According to G0W0@ωB97X-D3(BJ)//ωB97X-D3(BJ), gaseous SiHCl3 (name: trichlorosilane (TCS)) has an ionisation energy of occupied level 1, counted from the highest, degenerate levels grouped of 12.1 eV, an ionisation energy of occupied level 2, counted from the highest, degenerate levels grouped of 12.4 eV, an ionisation energy of occupied level 3, counted from the highest, degenerate levels grouped of 13.1 eV, an ionisation energy of occupied level 4, counted from the highest, degenerate levels grouped of 15.0 eV, an ionisation energy of occupied level 5, counted from the highest, degenerate levels grouped of 15.1 eV and an ionisation energy of occupied level 6, counted from the highest, degenerate levels grouped of 18.4 eV.
At the G0W0@ωB97X-D3(BJ)//ωB97X-D3(BJ) level, gaseous Rh(acac)(C4H6) (name: (acetylacetonato)(butadiene)rhodium) (remark: not checked against measurements) shows an ionisation energy of occupied level 1, counted from the highest, degenerate levels grouped of 7.6 eV, an ionisation energy of occupied level 2, counted from the highest, degenerate levels grouped of 8.1 eV, an ionisation energy of occupied level 3, counted from the highest, degenerate levels grouped of 8.2 eV, an ionisation energy of occupied level 4, counted from the highest, degenerate levels grouped of 9.1 eV, an ionisation energy of occupied level 5, counted from the highest, degenerate levels grouped of 9.2 eV and an ionisation energy of occupied level 6, counted from the highest, degenerate levels grouped of 10.8 eV.